Computed values

formula & system & functional & remark & result \\
\hline
amorphous Si3N4 with 4.3 NH2 and 4.3 NH per nm² & reaction N-H* + TiI4 → N-TiI3* + HI, 1.16 nm² cell & HSE06-D3(BJ)//r2SCAN+rVV10 & r2SCAN+rVV10 missed its lab check on barriers; its edge-sharing tetrahedra may be unusually reactive; one patch of a glass that a learned potential made; the slab has a lower form & E$_a$ from the adsorbed state 0.50 eV; ΔE‡ relative to the separated reactants -1.35 eV; maximum activation energy from any minimum along the reaction path 0.92 eV \\
Si(100)-(2×1), with one F on each dimer atom & etch step (*Si)2SnF2 + HF(g) → (*Si)SnF3 + *SiH (HF breaking the Sn-Si back bond; once the site has reacted with 1 F2; Sn in place of the reacting Si atom), 1.18 nm² cell & r2SCAN+rVV10 & this method missed its lab check on barriers & energy barrier from the adsorbed reactants to the transition state 1.53 eV; saddle-point energy relative to the separated-reactant asymptote 1.06 eV; activation energy of the reverse reaction 1.26 eV \\
non-crystalline SiO$_2$ with 4.1 surface OH groups per square nanometer & reaction BuCCH → C6H10(HO)* (in which the surface's Si-O bond parts, with what it took from the surface in brackets; BuCCH = 1-hexyne), 1.45 nm² cell & rev-vdW-DF2//r2SCAN+rVV10 & r2SCAN+rVV10 missed its lab check on barriers; one patch of a glass that a learned potential made; the slab has a lower form & E$_a$ from the adsorbed state 2.31 eV; ΔE‡ relative to the separated reactants 1.42 eV \\
Si$_{0.5}$Ge$_{0.5}$(100)(2×1) with two H per dimer (one on each atom) & etch step (*Ge)(*GeH)(*Si)SiH + H2O(g) → (*Ge)(*GeH)SiH(OH) + *SiH (H2O breaking the Si-Si back bond), at the Si that starts bonded to H at 1.49, Si at 2.36, Ge at 2.40 and Ge at 2.45 Å, whose 2.36 Å bond breaks, 1.22 nm² cell & HSE06-D3(BJ)//r2SCAN+rVV10 with a ωB97M-V cluster correction & r2SCAN+rVV10 missed its lab check on barriers; one random arrangement of the alloy & energy barrier from the adsorbed reactants to the transition state 1.66 eV; saddle-point energy relative to the separated-reactant asymptote 1.40 eV; activation energy of the reverse reaction 1.63 eV; overall barrier height (largest energy of any state relative to any preceding state) 1.66 eV \\